Crystal; Functional; Mean surface energy γ of the equilibrium morphology (slabs relaxed by ML force field, not by DFT) [J/m²]; Wulff area fraction of the main facet family from slabs relaxed with a machine-learning potential but not with DFT [%]; Equilibrium crystal shape (ECS) flatness (slabs relaxed by ML potential, not DFT); Wulff shape elongation (MLIP-relaxed slabs, no DFT relaxation); ECS sphericity from MLFF-relaxed slabs without DFT relaxation
monoclinic LaVO4; a learned potential, on slabs that it relaxed and DFT didn't; 0.79; 41; 1.1; 1.42; 0.888